First-principles data

Compound; Space group; Case; Theory; Remark; Result; experimental value
C1 Hf2 N4 Ti3; I4mm; -3% biaxial (110) strain at constant perpendicular cell length; DFT (PBEsol); -; "D(E) averaged from about 0.2 eV below to about 0.2 eV above E_F 0.322 states/eV per atom; total energy per atom referenced to zero strain 46.18 meV atom⁻¹; average in-plane stress (tensile positive) -25.45 GPa"; -
Mo1 Ti4; I4/m; uniaxial strain ∥ [100]: +0.5%; DFT (PBEsol); -; "D(E) averaged from about 0.2 eV below to about 0.2 eV above E_F 1.550 states/eV per atom; total energy per atom referenced to zero strain 0.082 meV atom⁻¹; σ_uniaxial (tensile > 0) 0.546 GPa"; -
I1 N1 W1; -; 2D form; PBEsol+U; -; D(E) averaged from about 0.2 eV below to about 0.2 eV above E_F 0.519 states/eV per atom; -
Co1 La1 Zn1; P-62m; -; optB86b-vdW; -; D(E) averaged from about 0.2 eV below to about 0.2 eV above E_F 0.691 states/eV per atom; -
Ni1 Pd1 Rh4; Amm2; -; r2SCAN meta-GGA; -; "D(E) averaged from about 0.2 eV below to about 0.2 eV above E_F 1.305 states/eV per atom; spin polarization ratio near the Fermi energy -4.45 %; largest single-site spin moment (m_max) 1.082 μ_B"; -
Ba1 Cu1 Mg1; P4/nmm; +2% biaxial (001) strain at constant perpendicular cell length; DFT-LDA; -; D(E) averaged from about 0.2 eV below to about 0.2 eV above E_F 0.771 states/eV per atom; -
Sc4RuCo; P4/mmm; +1.5% biaxial strain in the (001) plane; PBEsol+SOC; -; "D(E) averaged from about 0.2 eV below to about 0.2 eV above E_F 0.751 states/eV per atom; largest single-site spin moment (m_max) 0.703 μ_B; largest absolute orbital contribution to an atom's magnetic moment 0.035 μ_B"; -
As1 Au1 Sr1; P-6m2; -; v2-sregTM; -; D(E) averaged from about 0.2 eV below to about 0.2 eV above E_F 0.137 states/eV per atom; -
Nb4Ir3Rh; Pmmm; -; DFT (PBEsol); -; D(E) averaged from about 0.2 eV below to about 0.2 eV above E_F 0.812 states/eV per atom; -
Ni2 Rh3; R-3m; -; DFT (PBEsol); -; "D(E) averaged from about 0.2 eV below to about 0.2 eV above E_F 1.637 states/eV per atom; spin polarization ratio near the Fermi energy -23.93 %; largest single-site spin moment (m_max) 0.611 μ_B"; -
Cu3 Zn4; I4/mmm; -; WC; -; D(E) averaged from about 0.2 eV below to about 0.2 eV above E_F 0.230 states/eV per atom; -
Ir1 La1 O6 Sb1; P312; same cell size and shape as LaTaSbO6; vdW-DF-C09; -; "D(E) averaged from about 0.2 eV below to about 0.2 eV above E_F 0.619 states/eV per atom; spin polarization ratio near the Fermi energy -53.61 %; largest single-site spin moment (m_max) 0.506 μ_B"; -
tantalum disulfide; R-3m; +2% uniaxial deformation along [0001], cell otherwise fixed; MS-PBEl; -; D(E) averaged from about 0.2 eV below to about 0.2 eV above E_F 0.498 states/eV per atom; -
SrPdCu4; P-6m2; -; optB88-vdW; -; D(E) averaged from about 0.2 eV below to about 0.2 eV above E_F 0.298 states/eV per atom; -
delta-tungsten carbide; -; uniaxial strain ∥ [1-100]: +1.2%; HSEsol; -; "D(E) averaged from about 0.2 eV below to about 0.2 eV above E_F 0.095 states/eV per atom; total energy per atom referenced to zero strain 3.267 meV atom⁻¹; σ_uniaxial (tensile > 0) 8.536 GPa"; -
Cr2 Hf1 N5 Nb2; Imm2; -; r2SCAN meta-GGA; -; "D(E) averaged from about 0.2 eV below to about 0.2 eV above E_F 0.445 states/eV per atom; spin polarization ratio near the Fermi energy 6.29 %; largest single-site spin moment (m_max) 2.845 μ_B"; -
Al1 Au2 Ga1 Sr1; I-4m2; -; r2SCAN meta-GGA; -; D(E) averaged from about 0.2 eV below to about 0.2 eV above E_F 0.459 states/eV per atom; -
Ta2ZnC; R-3m; -; rev-vdW-DF2; -; "D(E) averaged from about 0.2 eV below to about 0.2 eV above E_F 0.312 states/eV per atom; average electron speed at the Fermi level 3.614 10⁵ m/s"; -
Se3 V2; R-3c; -; r²SCAN-L; "not the ground state; doubtful"; D(E) averaged from about 0.2 eV below to about 0.2 eV above E_F 0.911 states/eV per atom; -
L11 PtCu; -; (10-10)-plane biaxial strain: +0.8%; r²SCAN+rVV10; -; "D(E) averaged from about 0.2 eV below to about 0.2 eV above E_F 0.392 states/eV per atom; average electron speed at the Fermi level 7.993 10⁵ m/s"; -
Fe3 O5 Sr2; Immm; same cell size and shape as Sr2Cu3O5; BEEF-vdW; -; "D(E) averaged from about 0.2 eV below to about 0.2 eV above E_F 0.399 states/eV per atom; spin polarization ratio near the Fermi energy -73.58 %; largest single-site spin moment (m_max) 3.427 μ_B"; -
LaAuCu2; R3m; -; BLYP; -; "D(E) averaged from about 0.2 eV below to about 0.2 eV above E_F 0.634 states/eV per atom; average electron speed at the Fermi level 4.376 10⁵ m/s; total energy with respect to the Amm2 structure 27.03 meV atom⁻¹"; -
Au3 Cu3 Pd2; P2/m; -; vdW-DF-cx; -; D(E) averaged from about 0.2 eV below to about 0.2 eV above E_F 0.423 states/eV per atom; -
Ca2 P3 Pd2 Pt2; I-4m2; -; HSE12s; -; D(E) averaged from about 0.2 eV below to about 0.2 eV above E_F 0.229 states/eV per atom; -
Ni7 W1; P-6m2; -; SCAN; -; D(E) averaged from about 0.2 eV below to about 0.2 eV above E_F 0.945 states/eV per atom; -
Sb1 Te2; C2/m; same cell size and shape as AsTe2; r2SCAN meta-GGA; -; D(E) averaged from about 0.2 eV below to about 0.2 eV above E_F 0.429 states/eV per atom; -
D03 triiron aluminide; -; (111)-plane biaxial strain: +2%; HSE06 hybrid DFT; -; "D(E) averaged from about 0.2 eV below to about 0.2 eV above E_F 0.424 states/eV per atom; spin polarization ratio near the Fermi energy -42.57 %; largest single-site spin moment (m_max) 2.859 μ_B"; unstrained Fe3Al (D03, Fm-3m): ordered moment = 1.46 μB (for Fe, Fe1 site)
VCo4Al3; P4/mmm; -; DFT-LDA; -; "D(E) averaged from about 0.2 eV below to about 0.2 eV above E_F 0.689 states/eV per atom; largest single-site spin moment (m_max) 0.000 μ_B"; -
beta-zirconium; -; -; LAK; -; "D(E) averaged from about 0.2 eV below to about 0.2 eV above E_F 2.015 states/eV per atom; average electron speed at the Fermi level 3.769 10⁵ m/s"; -
C3 Mo1 Nb4 Ta1; Cm; -; HSE06 hybrid DFT; -; D(E) averaged from about 0.2 eV below to about 0.2 eV above E_F 0.303 states/eV per atom; -
Au1 Hf1 Ni2 Zr1; Cmmm; (001)-plane biaxial strain: +2%; DFT-LDA; doubtful; D(E) averaged from about 0.2 eV below to about 0.2 eV above E_F 0.618 states/eV per atom; -
Ti2SiPTe2; P-4m2; -; MS1; -; D(E) averaged from about 0.2 eV below to about 0.2 eV above E_F 0.314 states/eV per atom; -